Computed values

* orthorhombic RuB2: r2SCAN+rVV10 formation energy per atom -0.31 eV/atom